1T-HfS2 [P-3m1], interstitial Ta; r2SCAN+rVV10; nearest-neighbour Ta–S distance, charge state +5 2.45 Å; nearest-neighbour Ta–S distance, charge state +4 2.47 Å; nearest-neighbour Ta–S distance, charge state +2 2.51 Å; nearest-neighbour Ta–S distance, charge state +1 2.52 Å; nearest-neighbour Ta–S distance, charge state 0 2.52 Å
galena (lead sulfide) [Fm-3m, no. 225], interstitial tantalum; HSE06; nearest-neighbour Ta–S distance, charge state +5 2.30 Å